Simulation summary

compound & system & functional & remark & result \\
\hline
the reaction Ru(CH3)Cp(CO)* → Ru(CH3)(Cp)* + CO* on Ru(0001) & - & RPBE//rev-vdW-DF2 & this method puts whole depositions too far uphill & reaction energy (each species adsorbed separately) -0.22 eV \\
dissociation of adsorbed IrH(PF3) into adsorbed Ir(PF3) and H on the Al/Ir-terminated IrAl(110) surface & - & optB88-vdW//rev-vdW-DF2 & this method puts whole depositions too far uphill & reaction energy (each species adsorbed separately) 0.19 eV \\
AlN(10-10), with one NH2 on each top Al and one H on each top N & reaction N-H* + N-AlMeCl* → (N)2AlCl* + CH4 (later ligand exchange; following N-H* + AlMe2Cl → N-AlMeCl* + CH4; the grafted Al is bonded to one N and one NH2 of the surface), 0.93 nm² cell & HSE06-D3(BJ)//r2SCAN+rVV10 & not checked against measurements; may be largely strain & reaction energy (to the separated products) 0.70 eV; reaction energy (to the adsorbed products, before desorption) 0.51 eV; desorption energy of the gaseous product 0.19 eV \\
amorphous Y2Si2O7 & reaction Si-O + H2O → Si-OH + H-O of one molecule with one Si-O bond, mean over 3 typical bonds & r2SCAN+rVV10 & this method missed its lab check on reaction energies; a learned potential made the glass; the search is unsure in glasses with a metal; many such bonds gave no path; at some sites the attacked bond doesn't fully break & reaction energy (from the free gas and the empty glass, negative if favourable) 0.65 eV \\
hydroxylated α-Al2O3(0001) surface (15.3 bridging OH nm⁻²) & reaction O-AlMe(OiPr)* → O-AlMe(OH)* + MeCH=CH2 (alkene elimination; following O-H* + AlMe2(OiPr) → O-AlMe(OiPr)* + CH4; the grafted Al is bonded to one O and one OH of the surface), lateral cell area of 1.37 nm² & ωB97M-V//r2SCAN+rVV10 & not checked against measurements & reaction energy (to the separated products) 0.84 eV; reaction energy (to the adsorbed products, before desorption) 0.38 eV; desorption energy of the gaseous product 0.45 eV \\
reaction W((CH3)3CN)2* → W((CH3)3CN)* + (CH3)3CN* on Si-terminated tetragonal WSi2(112) & - & r2SCAN+rVV10//rev-vdW-DF2 & this method puts whole depositions too far uphill & reaction energy (each species adsorbed separately) 0.03 eV \\
SiBr2N(CH3)2* → N(CH3)2* + SiBr2* on Si-terminated Mo3Si(110) & - & optB88-vdW//rev-vdW-DF2 & not checked against measurements & reaction energy (each species adsorbed separately) 0.31 eV \\
Si(100)-(2×1), with one H on each dimer atom & etch step F2(g) → F (on a further Si and a further Si) + F (on its neighbour Si), with the surface's Si-Si parted (the first reaction of F2 near the Ge-Si dimer bond of (*Si)2(*SiH)GeH; Ge in place of the reacting Si atom), 1.18 nm² cell & ωB97M-V//r2SCAN+rVV10 & not checked against measurements & reaction energy (from the separated reactants to the product) -6.06 eV \\
6-coordinate surface site on α-AlF3(01-12) & ligand transfer F* + BCl3 → Cl* + BFCl2, which hands Cl to a top Al atom (originally bonded to 6 F; already with 2 Cl in place of as many F), A = 1.92 nm² per surface cell & ωB97M-V//r2SCAN+rVV10 & not checked against measurements; a state may be metastable & reaction energy (from the separated reactants to the separated products, in the surface's lowest form found) 0.62 eV \\
SiH2I2* dissociation to SiH2I* and I* on the Ni/Si-terminated NiSi(111) surface with 2.6 preadsorbed Si atoms per nm² & lateral cell area: 1.16 nm² & optB88-vdW//rev-vdW-DF2 & not checked against measurements & reaction energy (each species adsorbed separately) -0.87 eV \\
reaction SiBr* + H* → HBr* + Si* on Si-terminated C54-TiSi2(111) & - & optB88-vdW//rev-vdW-DF2 & not checked against measurements; the surface itself rearranges & reaction energy (each species adsorbed separately) 1.06 eV \\
amorphous SiBCN with 8% H (modelled as Si28B24N54C8H10) & reaction Si-N + NH3 → Si-NH2 + H-N of one molecule with one Si-N bond, at one 1.71 Å bond picked for a low transition state, with the attacked Si bonded to 2 N and 1 C, and the leaving N to 3 Si at angles of 112° and 114° to the bond & rev-vdW-DF2 on r2SCAN+rVV10 geometries & the same calculation in r2SCAN+rVV10 missed its lab check on reaction energies; the glass is a bond-switching model; this glass's gap and easiest reactions may be those of defects; the attacked bond doesn't fully break & reaction energy (from the free gas and the empty glass, negative if favourable) -0.77 eV \\
loss of a C atom from CNH2* to the W(110) surface, leaving NH2* + C* & - & r2SCAN+rVV10//rev-vdW-DF2 & not checked against measurements & reaction energy (each species adsorbed separately) -0.98 eV \\
Ir(CH2CHCHCH2)* + O* -> Ir* + CH2CHCHCH2O* on iridium(211) & - & rev-vdW-DF2 & this method puts whole depositions too far uphill & reaction energy (each species adsorbed separately) 0.76 eV \\
bare TiN(100) & reaction C5H7O2* + H2O → Hacac + OH* at a full inhibitor layer of acetylacetone (enol) (bound by Hacac → C5H7O2* + ½ H2; 3.4 per nm²), 1.78 nm² cell & rev-vdW-DF2//r2SCAN+rVV10 & r2SCAN+rVV10 missed its lab check on layers' densities and losses & reaction energy (from the separated reactants to the adsorbed products) -0.11 eV; reaction energy (from the separated reactants to the separated products) 0.70 eV; desorption energy of the gaseous product 0.82 eV \\
amorphous HfO2 with 6.7 OH/nm² & reaction [C4H10N]* + Hf(NMe2)4 → NMe2* + [C4H10N]Hf(NMe2)3 (Hf(NMe2)4 = tetrakis(dimethylamido)hafnium) at a full inhibitor layer of butylamine (bound by BuNH2 + OH* → C4H10N* + H2O; 4.2 per nm²), less one molecule per cell,, slab cell with a surface area of 1.19 nm² & ωB97M-V//r2SCAN+rVV10 & not checked against measurements; in the adsorbed product the ligand only bridges to the surface; one patch of a glass that a learned potential made & reaction energy (from the separated reactants to the adsorbed products) -0.97 eV \\
amorphous SiO2 with 4.1 OH/nm² & reaction C4H7O2* + H* → C3H8 + CO2* at a full inhibitor layer of butanoic acid (bound by nPrCOOH + OH* → C4H7O2* + H2O; 3.4 per nm²), slab cell with a surface area of 1.45 nm² & optB88-vdW//r2SCAN+rVV10 & r2SCAN+rVV10 missed its lab check on layers' densities and losses; one patch of a glass that a learned potential made; the gaseous product is hardly bound there; the slab has a lower form & reaction energy (to the adsorbed products) 2.52 eV \\
Ge(111), with one H on each top Ge atom & etch step (*Ge)GeF3 + HF(g) → *GeH + GeF4(g) (HF breaking the last Ge-Ge back bond; once the site has reacted with 2 HF), 1.25 nm² cell & HSE06-D3(BJ)//r2SCAN+rVV10 & not checked against measurements; may include the relief of strain in an etched pit; other bonds change too & reaction energy (from the separated reactants to the adsorbed products, before desorption) 1.07 eV \\
(2×1)-reconstructed Si0.5Ge0.5(100) with each dimer atom capped by one H & reaction Si-H* + SiMe3(NMe2) → Si-NMe2* + SiHMe3 (SiMe3(NMe2) = (dimethylamino)trimethylsilane), slab cell with a surface area of 1.22 nm² & HSE06-D3(BJ)//r2SCAN+rVV10 & not checked against measurements; one random arrangement of the alloy & reaction energy (from the separated reactants to the adsorbed products) -0.51 eV; reaction energy (from the separated reactants to the separated products) -0.15 eV; desorption energy of the gaseous product 0.36 eV \\
the reaction CH2N* → HCN* + H* on Ni(111) & - & rev-vdW-DF2 & not checked against measurements & reaction energy (each species adsorbed separately) -0.11 eV \\
pristine Mo(110) & reaction MoO2(acac)2 → C10H13MoO6* + H* (by C-H scission; MoO2(acac)2 = bis(acetylacetonato)dioxomolybdenum) at a full inhibitor layer of aniline (bound by aniline → C6H6N* + ½ H2; 2.6 per nm²), slab cell with a surface area of 1.54 nm² & rev-vdW-DF2//r2SCAN+rVV10 & not checked against measurements; a product has no bond to the surface, and might desorb & reaction energy (from the separated reactants to the adsorbed products) -0.82 eV \\
Langmuir–Hinshelwood reaction IrF6* + H* → IrF5* + HF* on the Si termination of IrSi(011) (axis convention b < a < c) & - & rev-vdW-DF2 & this method puts whole depositions too far uphill & reaction energy (each species adsorbed separately) -1.00 eV \\
the reaction CH3OH* → CH2OH* + H* on Al-terminated γ-TiAl(110) & - & rev-vdW-DF2 & not checked against measurements & reaction energy (each species adsorbed separately) 0.06 eV \\
reaction acac* → CH3C(CH)O* + CH3CO* on Cu(111) & acac: acetylacetonate & RPBE//rev-vdW-DF2 & not checked against measurements & reaction energy (each species adsorbed separately) 1.08 eV \\